Simulation summary

According to HSE06+D3(BJ), a two-dimensional crystal of NbWS₃Se in Pm, #6 (1-layer) has a calculated band gap of 0.00 eV.
According to HSE06, VMoSi (vanadium molybdenum silicide) in P6̄2m, #189 has a calculated band gap of 0.00 eV.